Crystal; Symmetry; Case; Method; Remark; Result
Ga5 Pd1; I4/mcm; Pd-site Au (Au_Pd), sublattice concentration 1/4; AM05; doubtful; electronic DOS in a window of about ±0.4 eV centered on the Fermi energy 0.238 states/eV per atom
CsScMnBr6; P312; -; MACE-MPA-0 (machine-learned potential); -; "VRH shear modulus G 5.81 GPa; Hill Young's modulus EH 15.44 GPa; C11 34.36 GPa; C12 19.31 GPa; C13 9.54 GPa; C33 13.04 GPa"
chalcopyrite GaAlAs2; -; neutral Ga-on-As antisite defect (Ga_As), periodic cell with 40 atoms; DFT-PBEsol; -; "computed width of the largest electronic gap close to EF 0.771 eV; computed occupied-unoccupied gap 0.000 eV"
Ba3 H8 Ni2 Sr1; Amm2; -; DFT-PBEsol; -; formation enthalpy -0.37 eV atom⁻¹
F8 Ni2 Pt1; C2/m; (100) facet, 9.2 Å thin film; DFT-r2SCAN; not the ground state; CBM depth below vacuum 5.59 eV
SrWO4; Cmc21; (110) surface, 11.2 Å film; optB88-vdW; doubtful: it includes the strain energy of another functional's geometry; surface formation energy 0.83 J m⁻²
Bi1 Fe1 Mn1 O6 Sc1; R3; -; DFT-PBEsol; -; cell volume per atom 10.9 Å3/atom
Ag2 Be1 Se4 Si1; I-4; -; DFT-r2SCAN; -; formation enthalpy -0.48 eV atom⁻¹